When Ta₃Ag₂ intermetallic [C2/m] is calculated with r2SCAN meta-GGA, the heat of formation is 0.06 eV per atom.
When LiNiCuZnSb2 [I212121] is calculated with r²SCAN+rVV10, the heat of formation is -0.18 eV per atom.
We ran GGA-PBEsol on the (2 2 1) surface plane of Na₂O₂ (sodium oxide) [Cmce] and found that its surface energy is 0.49 J m⁻².
We ran r2SCAN meta-GGA on the (10-17) surface of CaPaBi2 [R-3m] and found that its surface energy is 0.75 J m⁻².
We ran r²SCAN+rVV10 on Li₃Ti₈B₁₈ (lithium titanium boride) [P6̄m2] and found that its volumetric mass density is 3.68 g cm⁻³, its energy above the lowest-energy combination of other phases is 6 meV atom⁻¹, its crystal binding energy relative to isolated atoms is 6.40 eV per atom and its N(E_F) is 0.10 per eV per atom.
When CaPbCdF6 [P-3m1] is calculated with r²SCAN+rVV10, the heat of formation is -3.11 eV per atom.
When NaTi₃Ru₂IrAlBi [I4̄m2] is calculated with GGA-PBEsol, the compression modulus is 83 GPa.
When WMoO6 [P-1] is calculated with r2SCAN meta-GGA, the atomic volume is 13.4 Å^3/atom.
We ran r2SCAN meta-GGA on CaYO2 [P4/mmm] and found that its shear modulus of elasticity is 90 GPa and its Young's modulus is 221 GPa.
When Ni4Ga3Ge4 [R3m] is calculated with r2SCAN meta-GGA, the atomic volume is 14.5 Å^3/atom.
When the Ca₃Ga₃SbSi₂O₁₄(101̄0) surface [P321] is calculated with r2SCAN meta-GGA, the ionization potential (IP) is 6.72 eV.
We ran r2SCAN meta-GGA on La₂Lu₃YMoSb₂ [Pmm2] and found that its atomic volume is 29.6 Å^3/atom.